{"formula": "amorphous SiO2 surface bearing 4.1 OH groups per nm²", "case": "MoO2Cl2 adsorbed on a full inhibitor layer of 1,2,4-triazole (bound by triazole + OH* → C2H2N3* + H2O; 3.4 per nm²), 1.45 nm² cell, gas at 10 Pa", "xc": "transition-state theory on rev-vdW-DF2//r2SCAN+rVV10", "remark": "not checked against measurements; one patch of a glass that a learned potential made; the slab has a lower form; with estimated vibrations", "base-10 logarithm of the equilibrium fractional coverage of the intact adsorbate at 400 °C, without reactions": -7.1}